{"formula": "the reaction Ir(EtCp)(cod)* → Ir(cyclo[CCH2CH2CHCHCH2CH2CH])(EtCp)* + H* on Ir(211) precovered with 5.5 H per nm²", "case": "1.82 nm² cell, cod: 1,5-cyclooctadiene", "xc": "harmonic transition-state theory on r²SCAN+rVV10//rev-vdW-DF2", "remark": "the same calculation in rev-vdW-DF2 missed its lab check on clean surfaces' barriers; the barrier may be far too high, as the path may not begin at the reactant's lowest pose; any barrier to entering the layer is left out; may be too fast, as any rise to the separated fragments isn't counted", "log10 of the reaction probability per collision from the gas (300 °C, if the layer doesn't block it)": 0.0}
{"formula": "reaction H2* → 2 H* on Al-terminated γ-TiAl(110) precovered with 11.0 Cl per nm²", "case": "1.37 nm² cell", "xc": "harmonic transition-state theory on rev-vdW-DF2", "remark": "this method missed its lab check on clean surfaces' barriers; the layer has a lower arrangement that the search missed; the barrier may be too high, as the path starts above the reactants' lowest state; the surface itself rearranges; counts from the reactant's rearranged layer; the top may be too high, as its layer is in a higher form than the reactant's; may include a further rebuilding of the surface; the layer is metastable; the saddle is mainly another motion than the bond's breaking", "log10 of the reaction probability per collision from the gas (300 °C, if the layer doesn't block it)": -15.5}
{"formula": "dissociation of adsorbed RuCl₄ into RuCl₃* and Cl* on Al-terminated RuAl(100) bearing 4.7 C₂H₅ per nm²", "case": "1.07 nm² cell", "xc": "harmonic transition-state theory on rev-vdW-DF2", "remark": "this method missed its lab check on clean surfaces' barriers; the barrier may be too high, as the path starts above the reactants' lowest state; the layer rearranges into a higher form than its reference, and a lower one may exist; may be too fast, as any rise to the separated fragments isn't counted", "log10 of the reaction probability per collision from the gas (300 °C, if the layer doesn't block it)": 0.0}
{"formula": "reaction Cu(hfac)(cod)* → Cu(cod)* + hfac* on Al-terminated θ-CuAl2(001) precovered with 1.6 CH3CH(CH2)CH3 per nm²", "case": "1.83 nm² cell, cod: 1,5-cyclooctadiene, hfac: hexafluoroacetylacetonate", "xc": "harmonic transition-state theory on optB88-vdW//rev-vdW-DF2", "remark": "the same calculation in rev-vdW-DF2 missed its lab check on clean surfaces' barriers; the layer has a lower arrangement that the search missed; the layer rearranges into a lower form than its reference; no saddle was found on the path; may be too fast, as any rise to the separated fragments isn't counted", "log10 of the reaction probability per collision from the gas (300 °C, if the layer doesn't block it)": 0.0}
{"formula": "elementary step N₂H₄* → NH₂NH* + H* on C₆H₆-covered Mo(110) with 1.7 preadsorbed C₆H₆ per nm²", "case": "1.75 nm² cell", "xc": "harmonic transition-state theory on r²SCAN+rVV10//rev-vdW-DF2", "remark": "the same calculation in rev-vdW-DF2 missed its lab check on clean surfaces' barriers; any barrier to entering the layer is left out", "log10 of the reaction probability per collision from the gas (300 °C, if the layer doesn't block it)": 0.0}
{"formula": "Rh(CH₂CHCH₂)₃(a) → Rh(CH₂CHCH₂)₂(a) + CH₂CHCH₂(a) on Rh(211) precovered with 7.9 × 10¹⁴ NH/cm²", "case": "1.78 nm² cell", "xc": "harmonic transition-state theory on RPBE//rev-vdW-DF2", "remark": "may be too fast, as any rise to the separated fragments isn't counted", "log10 of the reaction probability per collision from the gas (300 °C, if the layer doesn't block it)": -17.6}
{"formula": "the reaction SiH3Cl* → SiH2Cl* + H* on Si-terminated MnP-type RhSi(011) (axes b < a < c) precovered with 15.2 F per nm²", "case": "1.58 nm² cell", "xc": "harmonic transition-state theory on rev-vdW-DF2", "remark": "this method missed its lab check on clean surfaces' barriers; the layer has a lower arrangement that the search missed; the surface itself rearranges; counts from the reactant's rearranged layer; the top may be too high, as its layer is in a higher form than the reactant's; may include a further rebuilding of the surface; the layer is metastable; a lower path, on which other bonds change too, may exist; only an estimate, as no saddle converged; may be too fast, as any rise to the separated fragments isn't counted; a reactant or product has no intact minimum", "log10 of the reaction probability per collision from the gas (300 °C, if the layer doesn't block it)": -19.1}
{"formula": "Al(CH₃)₂Cl* → Al(CH₃)₂* + Cl* on Al-precovered Al/Ir-terminated IrAl(110) (3.9 Al/nm²)", "case": "1.02 nm² cell", "xc": "harmonic transition-state theory on rev-vdW-DF2", "remark": "this method missed its lab check on clean surfaces' barriers; may be too fast, as any rise to the separated fragments isn't counted", "log10 of the reaction probability per collision from the gas (300 °C)": 0.0}